Crystal & Symmetry & Case & Functional & Specific surface energy [J m⁻²] \\
\hline
CrGeTi & P6̄2m, #189 & (0001) surface & r²SCAN & 1.98 \\